First-principles data

According to r2SCAN+D4, cuprostibite (Cu2Sb) has a magnetic moment of 0.0 μB/atom.
According to r2SCAN meta-GGA, BCuS4Zn2 [I-42m] has a magnetic moment of 0.0 μB/atom.
At the HSE06 hybrid DFT level, ZnSc2S4 [Fd-3m] shows a magnetic moment of 0.0 μB/atom.
According to r2SCAN meta-GGA, Na2SrP4O12 [P4/nbm] has a magnetic moment of 0.0 μB/atom.
According to HSE06 hybrid DFT, KF [Pm-3m] has a magnetic moment of 0.0 μB/atom.
At the r2SCAN+U level, K6Mn7O18Sb3 [P1] shows a magnetic moment of 0.1 μB/atom.
According to r2SCAN+rVV10, BiNiO3 [P21/c] has a magnetic moment of 0.2 μB/atom.
At the r2SCAN meta-GGA level, EuRhPt [Imma] shows a magnetic moment of 2.2 μB/atom.
According to HSE06 hybrid DFT, HfLuO6Ta [Cc] has a magnetic moment of 0.0 μB/atom.
At the r2SCAN+U level, Ba2F12K2V3 [P-3] shows a magnetic moment of 0.0 μB/atom.
According to r2SCAN meta-GGA, AuKPb [P6_3/mmc] has a magnetic moment of 0.0 μB/atom.
According to GGA-PBE, Cu4Si4Zr3 [Immm] has a magnetic moment of 0.0 μB/atom.
At the r2SCAN meta-GGA level, BMoRe [Fmmm] shows a magnetic moment of 0.0 μB/atom.
At the GGA-PBE level, NaTe2Y [R-3m] shows a magnetic moment of 0.0 μB/atom.
According to r2SCAN meta-GGA, BaNb5O8 [P4/m] has a magnetic moment of 0.0 μB/atom.
According to r2SCAN meta-GGA, CaPbPt [Pnma] has a magnetic moment of 0.0 μB/atom.